## a-InGaZnO$_{4}$ obtained at a quenching rate of 270 K ps⁻¹, O atom (bonded to 1 In and 3 Zn; 2.79 Å from the defect) at interstitial H (charge -1; as a hydroxyl; nearest metals Zn at 2.2 Å, Zn at 2.3 Å, In at 2.5 Å, In at 2.6 Å and In at 2.7 Å)
r2SCAN results
remark: not checked against measurements; a learned potential made the glass; metals trap two of the electrons, and in HSE06 such forms are almost never as stable as charge +1; includes a lasting rearrangement of the glass; without the cell's charged background, about 0.2 eV higher per unit of positive charge; with the core hole its sign may differ
initial-state O 1s binding energy relative to the average for oxygen in the defect-free film: -0.01 eV
initial-state oxygen 1s core-electron binding energy minus that of the same atom without the defect: 0.04 eV